{"compound": "Ca4VO5 (calcium vanadium oxide)", "space_group": "R-3m, #166", "method": "r²SCAN+U", "density [g/cm³]": 3.75, "energy above competing phases [meV/atom]": 26}